First-principles data

According to PBEsol, Cs₆Pt₃CP₅ (P1) (far pair) has a calculated widest gap near the Fermi level of 0.335 eV and a calculated gap between filled and empty levels of 0.335 eV.

At the r²SCAN level, the point defect Se(Sb) in K₄Cu₂SbBi (Amm2) (1 in 4) shows a lattice constant a of 6.319 Å, a lattice constant b of 10.55 Å, a lattice constant c of 7.905 Å, a mean distance from the doped site to its 2 nearest neighbours of 2.421 Å and a change in volume per atom of -1.073 %.

According to HSE06, Al₄ZrSiO₁₀ (Amm2) has a density of 3.969 g/cm³, a mean distance to the nearest neighbour of 1.822 Å, a lattice constant a of 9.772 Å, a lattice constant b of 3.548 Å, a lattice constant c of 9.346 Å and a mean distance from Si to its 6 nearest neighbours of 1.816 Å.

According to HSE12, In7FeP8 (P-4m2) (far pair) has a calculated widest gap near the Fermi level of 1.270 eV, a calculated gap between filled and empty levels of 1.270 eV, a net spin moment of the cell of 10 μB and a largest spin moment on one atom of 3.933 μB.

According to r²SCAN, the point defect Sn(Ti) (site 1 of 4) in Ti₈CN₄ (P4̄m2) (1 in 16) has a lattice constant a of 4.226 Å, a lattice constant c of 8.667 Å, a mean distance from the doped site to its 4 nearest neighbours of 2.242 Å and a change in volume per atom of 1.880 %.

At the HSE06 level, thortveitite-type Ca₂As₂O₇ (C2/m) shows a calculated widest gap near the Fermi level of 5.759 eV and a calculated gap between filled and empty levels of 5.759 eV.

According to MVS, a (110)-oriented surface of CoPt₂Ni (P4/mmm) (7.5 Å film) has a magnetic moment of 0.99 μB per atom.

According to r2SCAN+D3(BJ)-ATM, Zn substituting for Li in LiVN2 (I-42d) (1 in 8) has a substitution energy of 1.19 eV.